DFT results

formula, symmetry, system, method, remark, formation energy from the elements [eV/atom]
Cr1 Pt3 Se8, P2/m, "nanosheet, 1 layer", rev-vdW-DF2, -, -0.3
Na4 Se6 Sn1 Zr1, P1, -, DFT-PBE, doubtful: it includes the strain energy of another functional's geometry, -1.0
Pt1 Se2 Te2 Ti1, Pm, -, optB88-vdW, doubtful: it includes the strain energy of another functional's geometry, -0.6
As2 Nb3 P4 Ta3, Cm, -, DFT-PBE, -, -0.9